First-principles data

| crystal | symmetry | system | method | remark | E_form [eV/atom] |
|---|---|---|---|---|---|
| LaOBr | P4/nmm, No. 129 | - | SevenNet-0 (machine-learned potential) | doubtful: it relaxed to a cell whose proportions differ from the given one's by over 8% | -3.09 |
| Na2PtTe2 | Cmc21 | - | r2SCAN+SOC | doubtful: it includes the strain energy of another functional's geometry | -0.80 |
| CoB | Pnma, No. 62 | - | optPBE-vdW | - | -0.36 |
| ScIn2Al2N5 | Cm, No. 8 | - | r2SCAN+SOC | - | -0.99 |
| NiSeS | R-3m, No. 166 | freestanding sheet, number of layers: 1 | r2SCAN+D3(BJ) | - | -0.30 |
| CsK3Ag4F12 | P422, No. 89 | - | DFT-LDA | doubtful: it includes the strain energy of another functional's geometry | -2.03 |
| Au2ZnSiSe4 | Pmn21 | - | DFT (PBEsol) | - | -0.24 |
| ScCr2Te4 | C2/m | - | rev-vdW-DF2 | doubtful: it includes the strain energy of another functional's geometry | -0.46 |